DFT results

Q: What does r2SCAN give for an O atom (bonded to 1 In, 1 Ga and 2 Zn; 2.56 Å from the defect) at an O vacancy (charge +2; the missing O was bonded to 2 Ga and 2 Zn; nearest metals Ga at 2.1 Å, Zn at 2.2 Å, Zn at 2.3 Å, Ga at 2.3 Å and In at 3.4 Å) in InGaZnO4 quenched into the amorphous state at 3 K ps⁻¹ (remark: not checked against measurements; a learned potential made the glass; without the cell's charged background, about 0.2 eV higher per unit of positive charge; with the core hole its sign may differ)?
A: The O 1s binding energy shift in the initial-state approximation, relative to the O mean in the pristine film is 0.89 eV and the O 1s binding energy shift in the initial-state approximation, relative to the same atom without the defect is 0.83 eV.